Computed values

ordered Mg0.25Zn0.75CO3 (space group R-3), 600 K; r²SCAN; median heat-carrier MFP 7.9 nm; median velocity of the phonons responsible for heat conduction 3.4 km s⁻¹; median relaxation time of heat-carrying phonons 2.0 ps
Dy3Au3Sb4 (space group I-43d), at 300 K; r²SCAN; median heat-carrier MFP 38 nm; median velocity of the phonons responsible for heat conduction 1.8 km s⁻¹; median relaxation time of heat-carrying phonons 23 ps
ordered FeTe0.25Se0.75 (space group Amm2), 300 K; r2SCAN+rVV10; median heat-carrier MFP 42 nm; median velocity of the phonons responsible for heat conduction 1.7 km s⁻¹; median relaxation time of heat-carrying phonons 24 ps
ZnMnCrS4 (space group Imma), 300 K; r²SCAN; median heat-carrier MFP 100 nm; median velocity of the phonons responsible for heat conduction 3.3 km s⁻¹; median relaxation time of heat-carrying phonons 30 ps